Simulation summary

the learned potential PET-OMATPES, at its own relaxed structure and not DFT's run on UO4H3 (R3m, #160) finished: V0 (MLIP-relaxed structure) = 9.77 A^3/atom, formation energy from a machine learning potential at its own optimized geometries = -1.996 eV/atom, ΔE_MLIP vs. competing phases (all phases MLIP-relaxed) = 136 meV per atom
PBEsol+DMFT at 600 K, paramagnetic run on K2NiBr3Cl (Immm), double counting: following, kelvin: 600 finished: DMFT-calculated electronic gap of the paramagnet = 3.9 eV, max. long-lived local moment mz (DMFT, PM phase) = 1.9 Bohr magnetons, largest instantaneous local magnetic moment along one axis from DMFT = 1.90 Bohr magnetons